Calculations on hexagonal close-packed Li with WC yield a DOS near E_F (about ±0.2 eV) of 0.487 states/eV per atom and an average Fermi velocity of 7.986 10⁵ m/s. With DFT (r2SCAN), we obtain for tetragonal MoW2O9 [P4/mmm] (at p = 8 GPa) a ΔV/V_0 of -2.988 %. With SCAN, we obtain for orthorhombic BaSb2 [Cmmm] (remark: doubtful: it includes the strain energy of another functional's geometry) a total-energy difference E − E_P21/m of 55.22 meV per atom. With PBE+D3(BJ), we obtain for trigonal ordered In0.5Ga0.5S [P-3m1] (with the lattice vectors of InGaSe2) (remark: without LO-TO splitting) a maximum zone-center phonon frequency (no LO-TO splitting) of 290 1/cm. Experiment gives Sn3N4 (γ, spinel, Fd-3m) a shear modulus of 64 GPa (nanoindentation). With DFT (PBEsol), we obtain for Sn3N4 [I-43d] a Voigt–Reuss–Hill shear modulus of 39.49 GPa, a Hill Young's modulus E_H of 101.0 GPa, an elastic stiffness c11 of 96.81 GPa, an elastic stiffness c12 of 65.51 GPa and an elastic stiffness c44 of 72.03 GPa. Calculations on CdZnO2 [P3m1] (+1.5% biaxial strain in the (10-10) plane) with HSEsol (remark: doubtful: it includes the strain energy of another functional's geometry) yield an energy relative to the unstrained structure of 7.691 meV per atom. Calculations on rhombohedral ScGaO3 [R-3c] with DFT (r2SCAN) (remark: without LO-TO splitting) yield a maximum zone-center phonon frequency (no LO-TO splitting) of 678 1/cm. With DFT (r2SCAN), we obtain for orthorhombic Co5RuTaTi [Pmm2] ((100) in-plane biaxial strain of +2%) an a-axis length of 3.696 Å, a b-axis lattice constant of 3.555 Å, a cell parameter along the c axis of 7.397 Å, a theoretical density of 10.67 g/cm3, a mean nearest-neighbour distance of 2.531 Å and a shortest Ti nearest-neighbour distance of 2.510 Å. Calculations on orthorhombic Zr2NTe [Pmm2] ((100) in-plane biaxial strain of +1.5%) with DFT (PBE) yield a calculated electronic band gap of 0.00 eV. With DFT (LDA), we obtain for Ti4S5SeTe2 [P3m1] (at 2 GPa) (remark: doubtful) a DOS near E_F (about ±0.4 eV) of 0.652 states/eV per atom. With PET-MAD-S 1.6 (machine-learned potential), we obtain for tetragonal CdCu2SiSe4 [I-4] an atomic volume of 22.5 Å^3/atom. With PBEsol+D3(BJ), we obtain for rhombohedral GaS [R-3m] (remark: doubtful: it includes the strain energy of another functional's geometry) a total-energy difference E − E_P63/mmc of 2.87 meV per atom.